(0 1 0) Hg2Zn2S3Se surface (Cm), thickness t = 4.0 Å
functional: SevenNet-0 (machine-learned potential)
surface energy: 0.14 J/m2

Mo4S2Te3Se3 (Pm)
functional: DFT-LDA
remark: doubtful: it includes the strain energy of another functional's geometry
formation energy referenced to the Pmn21 phases of Mo2STe3 and Mo2SSe3: 20.28 meV atom⁻¹

CsNaHgS2 (C2/m), neutral H interstitial, 30-atom cell
functional: r2SCAN+rVV10
net magnetic moment of the simulation cell (spin only): 1 Bohr magnetons
maximum site-projected spin moment: 0.258 Bohr magnetons

TiAlIr2Co8 (P-4m2)
functional: PBEsol+DMFT
calculated VBM–CBM gap: 0.00 eV

In4PN3 (P63mc)
functional: r2SCAN meta-GGA
formation energy referenced to the P63mc phases of InN and InP: 90.66 meV atom⁻¹

Nb2V2C3 (R3m), W incorporated on the Nb sublattice (6-fold site), 1 out of 8
functional: mBEEF
density of electronic states g(E) within roughly 0.4 eV on either side of the Fermi level: 0.528 states/eV per atom

LaY3Si4 (Cm)
functional: r2SCAN+rVV10
remark: doubtful: it includes the strain energy of another functional's geometry
enthalpy of formation: -0.87 eV atom⁻¹

RuN2 (Pnnm), H substituting for N, 1 in 16
functional: r2SCAN+rVV10
density of electronic states g(E) within roughly 0.4 eV on either side of the Fermi level: 0.469 states/eV per atom

MgZnS2 (Pna21), I incorporated on the S sublattice (site 2 of 2), 1 out of 16
functional: SevenNet-0 (machine-learned potential)
energy of substitution: 0.90 eV

Li4CuNCl2 (Immm)
functional: DFT-LDA
enthalpy of formation: -1.27 eV atom⁻¹

Fe5Co3 (Im-3m)
functional: HSE06 hybrid DFT
magnetic moment per atom: 2.45 μB/atom

chalcopyrite zinc silicon diphosphide, Ge incorporated on the Si sublattice, 1 out of 8
functional: r2SCAN meta-GGA
energy of substitution: 0.48 eV

InSn3Se4 (P4/mmm), (110) surface, 11.8 Å film
functional: HSE06 hybrid DFT
remark: doubtful: it includes the strain energy of another functional's geometry
surface energy: 0.10 J/m2

YTaN2 (P63/mmc)
functional: PET-MAD-S 1.6 (machine-learned potential)
bulk modulus: 232 GPa

SrPtIn (Pnma)
functional: r2SCAN meta-GGA
enthalpy of formation: -0.88 eV atom⁻¹

La3Pd2Ag (R-3c), neutral La vacancy, 24-atom cell
functional: r2SCAN meta-GGA
average displacement of first-nearest-neighbor atoms away from the defect site: 0.011 Å
maximum host-atom displacement: 0.204 Å

Hf5SSe8Te (Cm), freestanding sheet, 1-layer slab
functional: rVV10
enthalpy of formation: -1.17 eV atom⁻¹

BaAg2SnS3Se (P1), Cu incorporated on the Ag sublattice (site 2 of 2), 1 out of 8
functional: r2SCAN meta-GGA
lattice parameter along the a axis: 6.436 Å
unit cell dimension b: 6.524 Å
c-axis lattice parameter: 6.519 Å
mean distance between the dopant and its 5 nearest neighbours: 2.631 Å
change in cell volume per atom: -0.587 %

KNaTa2O6 (Fm-3m), Ba incorporated on the K sublattice, 1 out of 4
functional: AM05
remark: doubtful: it includes the strain energy of another functional's geometry
energy of substitution: -2.04 eV

Fe5Pd (P2/m)
functional: TM
magnetic moment per atom: 2.31 μB/atom

Mg4Pd3In (P4/mmm), Al incorporated on the Mg sublattice, 1 out of 16
functional: DFT-LDA
remark: doubtful: it includes the strain energy of another functional's geometry
energy of substitution: -0.24 eV

Ge3Si (P3)
functional: HSE06 hybrid DFT
calculated maximum bandgap in the neighbourhood of the Fermi energy: 0.741 eV
calculated E_LUMO − E_HOMO: 0.741 eV

Ba5Mg4Ga (P4/mmm)
functional: PET-OMAD-S (machine-learned potential)
enthalpy of formation: -0.10 eV atom⁻¹

Fe2ZrSi2 (I4/mmm)
functional: DFT (PBEsol)
density of electronic states g(E) within roughly 0.2 eV on either side of the Fermi level: 0.762 states/eV per atom